Simulation summary

compound & space group & system & functional & remark & result \\
\hline
Pd$_{3}$Cu$_{7}$ intermetallic & C2/m, monoclinic & - & HSE06 & - & density of states within about 0.2 eV of the Fermi level 0.203 states/eV per atom \\
Sr6PtBi2 & P-62m & (10-10) surface, 7.6 Å film & HSE06 & - & density of states within about 0.2 eV of the Fermi level 0.481 states/eV per atom \\
strontium palladium phosphide SrPdP & P$\bar{6}$m2, hexagonal & (11$\bar{2}$0) surface plane, 8.2 Å thick film & LDA & - & density of states within about 0.2 eV of the Fermi level 0.735 states/eV per atom \\
Ru$_{2}$Co$_{3}$Ni intermetallic & P3m1, trigonal & - & HSEsol & doubtful: the cells may be in different spin or electronic states, so their differences needn't come from the stated change & density of states within about 0.2 eV of the Fermi level 0.429 states/eV per atom; spin polarisation near the Fermi level -13.45 % \\
barium iron hydride BaFe$_{2}$H$_{6}$ & - & (10$\bar{1}$1)-oriented slab, slab thickness of about 9 Å, surface indexed in the ordered cell & vdW-DF-cx & - & density of states within about 0.2 eV of the Fermi level 0.239 states/eV per atom; spin polarisation near the Fermi level -39.83 %; largest spin moment on one atom 2.656 μB \\
CaMg$_{5}$Sn$_{6}$ intermetallic & - & (010)-oriented slab, t$_{film}$ ≈ 14 Å, surface ∥ parent {110}_tet, Li replacing the outermost Mg & HSE06 & doubtful & density of states within about 0.2 eV of the Fermi level 0.265 states/eV per atom \\
HfTiMoNi intermetallic & F$\bar{4}$3m, cubic & (110) surface plane, 8.8 Å thick film & HISS & - & density of states within about 0.2 eV of the Fermi level 0.493 states/eV per atom \\
MgIr$_{2}$Sn$_{2}$ intermetallic & P$\bar{3}$m1, trigonal & - & r2SCAN+SOC & - & density of states within about 0.2 eV of the Fermi level 0.404 states/eV per atom \\
Ti3GaO & Cmcm & (110) surface, 11.8 Å film & SG4 & - & density of states within about 0.2 eV of the Fermi level 0.900 states/eV per atom \\
Ti$_{3}$Cu$_{4}$Al$_{2}$ intermetallic & P$\bar{3}$m1, trigonal & (11$\bar{2}$0) surface plane, 4.2 Å thick film & PBEsol & - & density of states within about 0.2 eV of the Fermi level 0.995 states/eV per atom; spin polarisation near the Fermi level -11.91 %; largest spin moment on one atom 0.521 μB \\
TaMnGe & P-62m & (10-10) surface, 11.1 Å film & r2SCAN & - & density of states within about 0.2 eV of the Fermi level 0.442 states/eV per atom; spin polarisation near the Fermi level -6.19 %; largest spin moment on one atom 3.898 μB \\
titanium nickel germanide TiNiGe$_{2}$ & P4/nmm, tetragonal & (100) surface plane, 5.5 Å thick film & LDA & - & density of states within about 0.2 eV of the Fermi level 0.767 states/eV per atom \\
Ta$_{5}$Mo$_{2}$ intermetallic & I4/mmm, tetragonal & (001) surface plane, 11.4 Å thick film & HSE06 & - & density of states within about 0.2 eV of the Fermi level 0.546 states/eV per atom \\
LaTa$_{2}$Ru$_{3}$ intermetallic & P4/mmm, tetragonal & (110) surface plane, 8.9 Å thick film & PBEsol & - & density of states within about 0.2 eV of the Fermi level 0.937 states/eV per atom \\
Sc2SnN & P63/mmc & (11-20) surface, 8.2 Å film & r2SCAN+SOC & - & density of states within about 0.2 eV of the Fermi level 0.566 states/eV per atom \\
Nb$_{8}$V$_{2}$Mo intermetallic & - & (100)-oriented slab, around 8 Å in thickness, indices relative to the ordered structure's axes, outermost V exchanged for Ta & PBEsol & - & density of states within about 0.2 eV of the Fermi level 1.112 states/eV per atom \\
SrZnSn$_{2}$ intermetallic & P2$_{1}$/m, monoclinic & (010) surface plane, 6.8 Å thick film & BEEF-vdW & - & density of states within about 0.2 eV of the Fermi level 0.607 states/eV per atom \\
Sc5Al3 & P4/mmm & - & HSE06 & - & density of states within about 0.2 eV of the Fermi level 0.642 states/eV per atom \\
YPtAg$_{2}$ intermetallic & I4/mmm, tetragonal & (100) surface plane, 8.0 Å thick film & r2SCAN & - & density of states within about 0.2 eV of the Fermi level 0.481 states/eV per atom \\
Pt3Ag7 & - & (110) film, about 9 Å thick ({111} on the underlying cubic axes), with Au for the outermost Ag & PBEsol & - & density of states within about 0.2 eV of the Fermi level 0.596 states/eV per atom \\
Co$_{2}$PtNi intermetallic & I4/mmm, tetragonal & (100) surface plane, 5.4 Å thick film & HSE12s & doubtful: the cells may be in different spin or electronic states, so their differences needn't come from the stated change & density of states within about 0.2 eV of the Fermi level 0.275 states/eV per atom; spin polarisation near the Fermi level -22.87 %; largest spin moment on one atom 2.625 μB \\
Zr3Nb2N5 & C2/m & (100) surface, 18.4 Å film & HSE06 & - & density of states within about 0.2 eV of the Fermi level 0.213 states/eV per atom \\
Ru$_{3}$PtGeSi$_{3}$ & P4mm, tetragonal & - & r2SCAN+SOC & - & density of states within about 0.2 eV of the Fermi level 0.374 states/eV per atom \\
hafnium rhodium silicide HfRhSi & Pnma, orthorhombic & (010) surface plane, 7.8 Å thick film & r2SCAN+SOC & - & density of states within about 0.2 eV of the Fermi level 0.770 states/eV per atom \\
MgHf2Ir3 & P4/mmm & (101) surface, 12.0 Å film & r2SCAN & - & density of states within about 0.2 eV of the Fermi level 0.409 states/eV per atom \\
Hf$_{4}$GeSi (100) surface & I422, tetragonal & 13.1 Å thick film & PBEsol & - & density of states within about 0.2 eV of the Fermi level 0.631 states/eV per atom \\
Ag$_{7}$Zn$_{2}$Ga$_{2}$ intermetallic & Imm2, orthorhombic & (010) surface plane, 17.6 Å thick film & r2SCAN & - & density of states within about 0.2 eV of the Fermi level 0.279 states/eV per atom \\
FeCu$_{2}$Al$_{4}$ intermetallic & I4/mmm, tetragonal & (101) surface plane, 3.8 Å thick film & r2SCAN+rVV10 & - & density of states within about 0.2 eV of the Fermi level 0.495 states/eV per atom \\
SrRuNiSi2 & I-4m2 & - & PBEsol & - & density of states within about 0.2 eV of the Fermi level 0.392 states/eV per atom; shear modulus (Hill average) 70.91 GPa; Young's modulus (Hill average) 171.3 GPa; elastic constant C11 214.7 GPa; elastic constant C12 86.81 GPa; elastic constant C13 60.66 GPa \\
Ni2SnTe2 & P63/mmc & sheet, 3 layers & LDA & - & density of states within about 0.2 eV of the Fermi level 0.618 states/eV per atom \\
V$_{3}$SiC (001) surface & Pnma, orthorhombic & 22.2 Å thick film & r2SCAN & - & density of states within about 0.2 eV of the Fermi level 0.630 states/eV per atom \\
BaCa$_{3}$Pd intermetallic & - & (10$\bar{1}$0)-oriented slab, slab thickness of about 14 Å, surface indexed in the ordered cell & HISS & - & density of states within about 0.2 eV of the Fermi level 0.758 states/eV per atom \\